MgCdZn4S6 in P3m1, neutral zinc vacancy (VZn) (site 2 of 4), 36 atoms per supercell, pure elements as reference; PBEsol (remark: doubtful); defect formation energy: 4.21 eV
Sc7Te in Cmcm, substitutional chlorine impurity at the tellurium site (ClTe), site fraction 1/4; PBEsol (remark: doubtful: it relaxed to a cell whose proportions differ from the given one's by over 8%); density of states within about 0.4 eV of the Fermi level: 1.305 states/eV per atom
BaSrHgSn in F-43m; r²SCAN; lattice constant a: 8.258 Å
In5Se8 in I-4m2, neutral In-on-Se antisite (3-fold site), 26-atom cell, Se-rich; vdW-DF3-opt2 (remark: doubtful: it includes the strain energy of another functional's geometry); defect formation energy: 0.41 eV
Zr2Ag in I4/mmm; LDA; density of states within about 0.4 eV of the Fermi level: 0.792 states/eV per atom
Zn2Mo3O8 in P63mc; HSE06 (remark: doubtful: this method may have relaxed the cell to another structure than the given one); energy of formation: -1.78 eV per atom
Fe5Si in Cmmm; MS-B86bl; density of states within about 0.4 eV of the Fermi level: 0.799 states/eV per atom; spin polarisation near the Fermi level: 16.51 %; largest spin moment on one atom: 2.250 μB
MgLa3Al2 in P-3m1, Sr substituting for La (next to 4 Al and 4 Mg), 1 in 18; optB88-vdW (remark: doubtful: it includes the strain energy of another functional's geometry); substitution energy: 0.37 eV
W5Mo4 in I4/mmm, (101) surface, 11.9-Å-thick slab; HSEsol; work function: 4.01 eV
D019 MoIr3, substitutional zinc impurity at the iridium site (ZnIr), site fraction 1/18; HSE06; substitution energy: 0.81 eV
ZrInTe in I4/mmm, (100) surface, 6.0-Å-thick slab; HSE06 (remark: doubtful: it includes the strain energy of another functional's geometry); surface energy: 1.04 J/m²
ZrGe in Pnma, (110) surface, 3.4 Å film; r2SCAN+D3(BJ); surface energy: 1.82 J/m²